Computed values

compound; symmetry; theory; remark; net magnetic moment [μB per atom]
Ba2As; I4/mmm; r2SCAN+rVV10; -; 0.0
Ba3Sc2O5S; P4/mmm; DFT-PBEsol; -; 0.0
lead(II) chloride (PbCl2); P-3m1, No. 164; HSE06+D3; -; 0.0
NbZr11Cs2Te8; Pmma, No. 51; DFT-r2SCAN; -; 0.0
Eu2O2I; I4/mmm; DFT-r2SCAN; the magnetic order is undecided; 2.6
OsLuGe; P-62m, No. 189; DFT-r2SCAN; -; 0.0
La5Si3; I4/mcm, No. 140; DFT-PBE; -; 0.0
ZnCaP2O7; C2, No. 5; DFT-r2SCAN; -; 0.0